Simulation summary

| Crystal | Case | Method | Silicon–silicon distance in the transition structure (bond being broken) [Å] | Absolute value of the transition-state imaginary frequency, frozen slab [cm^-1] | net charge on the adsorbate at the saddle point (Bader partitioning) [e] | ΔE_ZPE‡ for the forward reaction [eV] |
|---|---|---|---|---|---|---|
| reaction Si2Cl6* → 2 SiCl3* on Co/Si-terminated CoSi(100) precovered with 2.6 CH2CHCH2 per nm² | 1.17 nm² cell | rev-vdW-DF2 | 3.81 | 71 | -0.87 | -0.04 |